With PBEsol, we obtain for Na4KI5 (Immm) a wavenumber of the lowest-lying optical phonon at the Brillouin zone centre (negative if imaginary) of 31.37 cm^-1, a mean clamped-ion dielectric constant of 3.358 and a static refractive index n(0) averaged over directions of 1.833.
With HSE06, we obtain for Ti4Zn (I4/mmm) (+2.4% (100) biaxial strain, out-of-plane dimension fixed) a wavenumber of the lowest-lying optical phonon at the Brillouin zone centre (negative if imaginary) of 142.2 cm^-1.
With PBEsol, we obtain for TiWPtCu (Pmmm) a wavenumber of the lowest-lying optical phonon at the Brillouin zone centre (negative if imaginary) of 109.6 cm^-1, an e-ph coupling constant of 0.512 and an electronic mean free path at T = 300 K of 5.248 nm.
Calculations on Zr6WPt (I4/mmm) (-2.4% [110] uniaxial strain, lateral dimensions fixed) with PBEsol yield a wavenumber of the lowest-lying optical phonon at the Brillouin zone centre (negative if imaginary) of 101.4 cm^-1.
Calculations on Ru3Si (Fm-3m) (at the lattice parameters of Fe3Si) with r2SCAN yield a wavenumber of the lowest-lying optical phonon at the Brillouin zone centre (negative if imaginary) of 179.3 cm^-1.
Calculations on TeOBr2 (Pca2_1) with r2SCAN+D3(BJ) (remark: doubtful: it relaxed to a cell whose proportions differ from the given one's by over 8%) yield a wavenumber of the lowest-lying optical phonon at the Brillouin zone centre (negative if imaginary) of 17.34 cm^-1.
Calculations on Cs2PuCl6 (P-3m1) (+2.4% isotropic strain within the (11-20) plane) with PBEsol yield a wavenumber of the lowest-lying optical phonon at the Brillouin zone centre (negative if imaginary) of 31.79 cm^-1.
With PBEsol, we obtain for Sr6ZrO8 (Fm-3m) (at a pressure of 4 GPa) a wavenumber of the lowest-lying optical phonon at the Brillouin zone centre (negative if imaginary) of 71.72 cm^-1, an average lattice thermal conductivity at 300 K of 6.445 W/m·K and a Tr(κL)/3 at 300 K with zero isotopic mass variance of 6.466 W/m·K.
Calculations on Rb3SeO4H (P-43m) with MACE-MPA-0 (machine-learned potential) yield a wavenumber of the lowest-lying optical phonon at the Brillouin zone centre (negative if imaginary) of 46.19 cm^-1.
With rVV10, we obtain for La2SeO5 (Aem2) a wavenumber of the lowest-lying optical phonon at the Brillouin zone centre (negative if imaginary) of -44.73 cm^-1.
Calculations on Ni3Cu2Ge (Cmmm) with HSE06 yield a wavenumber of the lowest-lying optical phonon at the Brillouin zone centre (negative if imaginary) of 122.0 cm^-1.
Calculations on La2ZnPtO6 (R-3) with PBEsol yield a wavenumber of the lowest-lying optical phonon at the Brillouin zone centre (negative if imaginary) of 40.87 cm^-1, a mean clamped-ion dielectric constant of 6.495, a static refractive index n(0) averaged over directions of 2.549 and a signed birefringence (nε − nω) of -0.088.
Calculations on K2RhO2F (P-3m1) with HSE06 yield a wavenumber of the lowest-lying optical phonon at the Brillouin zone centre (negative if imaginary) of 99.00 cm^-1.
Calculations on SbBiTeSe2 (Cm) with rVV10 yield a wavenumber of the lowest-lying optical phonon at the Brillouin zone centre (negative if imaginary) of 34.62 cm^-1.
Calculations on WPt5 (P-62m) (at a pressure of 6 GPa) with CHGNet 0.3.0 (machine-learned potential) yield a wavenumber of the lowest-lying optical phonon at the Brillouin zone centre (negative if imaginary) of 62.17 cm^-1.
With r2SCAN, we obtain for Pd3InC (Pm-3m) a wavenumber of the lowest-lying optical phonon at the Brillouin zone centre (negative if imaginary) of 59.48 cm^-1.